Within LDA, TiMg (Pm-3m) is found to have an average DOS within approximately ±0.2 eV of the Fermi level of 0.814 states/eV per atom, a mean carrier speed at the Fermi energy of 2.166 10⁵ m/s and a relative energy E<sub>rel</sub> vs. the CuPt-type polymorph of 92.03 meV atom⁻¹. Within PBE, NiTi (R-3m) is found to have an average DOS within approximately ±0.2 eV of the Fermi level of 1.216 states/eV per atom, a mean carrier speed at the Fermi energy of 2.505 10⁵ m/s and a relative energy E<sub>rel</sub> vs. the CsCl-type polymorph of 241.4 meV atom⁻¹. Au2SiP2 (Cmcm) (at 4.5 GPa) was studied in r²SCAN+SOC, where its average DOS within approximately ±0.2 eV of the Fermi level equals 0.311 states/eV per atom. ordered W<sub>0.25</sub>Mo<sub>0.75</sub>N (P2/m) ((010) biaxial strain, ε = +2.4%) was studied in PBEsol, where its average DOS within approximately ±0.2 eV of the Fermi level equals 0.495 states/eV per atom, its energy difference ΔE with respect to the unstrained lattice equals 26.84 meV atom⁻¹ and its half-trace of the in-plane stress tensor (compression negative) equals 17.69 GPa. Within rev-vdW-DF2, TaWSe<sub>4</sub> (P-6m2) is found to have an average DOS within approximately ±0.2 eV of the Fermi level of 0.438 states/eV per atom. WP (P63mc) was studied in WC, where its average DOS within approximately ±0.2 eV of the Fermi level equals 0.635 states/eV per atom and its mean carrier speed at the Fermi energy equals 4.736 10⁵ m/s. ZnGeN2 (P-6m2) was studied in r2SCAN, where its average DOS within approximately ±0.2 eV of the Fermi level equals 0.335 states/eV per atom and its mean carrier speed at the Fermi energy equals 3.368 10⁵ m/s. Within r2SCAN, KNaTa2S6 (P4/mmm) (remark: doubtful) is found to have an average DOS within approximately ±0.2 eV of the Fermi level of 0.261 states/eV per atom. Within PBEsol, ordered Hf<sub>0.8</sub>Zr<sub>0.2</sub>N (Immm) ((001) biaxial strain, ε = +1.5%) is found to have an average DOS within approximately ±0.2 eV of the Fermi level of 0.290 states/eV per atom, an energy difference ΔE with respect to the unstrained lattice of 8.000 meV atom⁻¹ and a half-trace of the in-plane stress tensor (compression negative) of 7.669 GPa. Within r2SCAN, La3AlC (Pm-3m) (+3% biaxial strain in the (001) plane, other dimensions held) is found to have an average DOS within approximately ±0.2 eV of the Fermi level of 0.583 states/eV per atom. Within PBEsol, LaZrAl8 (C2/m) is found to have an average DOS within approximately ±0.2 eV of the Fermi level of 0.572 states/eV per atom. Within LDA, ordered InAs<sub>0.5</sub>Sb<sub>0.5</sub> (Pmm2) is found to have an average DOS within approximately ±0.2 eV of the Fermi level of 0.395 states/eV per atom.